DFT results

formula; case; method; shortest bond from adsorbate O to surface Mo [Å]
Si(nPr)(OMe)3 adsorbed on Mo(110), with half a layer of O in threefold hollows (2×1); molecular adsorbate, areal density 0.55 nm⁻²; vdW-DF2; 2.58